At the rev-vdW-DF2 level, SiH₂/C54-TiSi₂(001), clean surface (molecular adsorption, coverage 0.64 nm⁻²) (remark: the thin slab distorts; the surface is metastable, as it has a lower form) shows a shortest bond from adsorbate Si to surface Ti of 2.67 Å.